rhombohedral PtBa2K2 (space group R-3m) | r2SCAN meta-GGA | formation energy from the elements: -0.43 eV atom⁻¹
(10-11)-oriented rhombohedral SnAlMo3Nb3 surface (space group R3) | r²SCAN+rVV10 | surface energy per unit area: 2.68 J/m²
monoclinic Ga2Mg3Se6 (space group C2), temperature: 300 | Boltzmann equation in PET-MAD, on a structure that the potential relaxed and DFT didn't | mean lattice thermal conductivity κ_L at 300 K (BTE, machine learning potential): 7.15 W m⁻¹ K⁻¹ | lattice thermal conductivity along the most conductive direction at 300 K from the Boltzmann transport equation with a machine-learned potential: 8.12 W m⁻¹ K⁻¹ | lattice contribution to the thermal conductivity at 300 K, minimized over direction (Boltzmann equation, ML interatomic potential): 6.33 W m⁻¹ K⁻¹ | max/min LTC anisotropy at 300 K (MLIP-BTE): 1.28 | mean lattice contribution to the thermal conductivity at 300 K with all elements monoisotopic (Boltzmann equation, machine-learnt potential): 7.39 W m⁻¹ K⁻¹ | mean ratio of phonon linewidth to phonon frequency at 300 K from the Boltzmann equation with MLIP force constants: 0.80 %
monoclinic MoY2O6 | r²SCAN+U | formation energy from the elements: -3.18 eV atom⁻¹